DFT results

| compound | space group | theory | remark | enthalpy of formation [eV per atom] | expt. |
|---|---|---|---|---|---|
| GaS | R-3m | PBE+D3(BJ) | - | -0.72 | GaS (P63/mmc): formation enthalpy = -46.4 kcal/mol (298 K, combustion calorimetry) |
| LiMnAs | P4/nmm | MACE-MPA-0 (machine-learned potential) | not the ground state | -0.34 | - |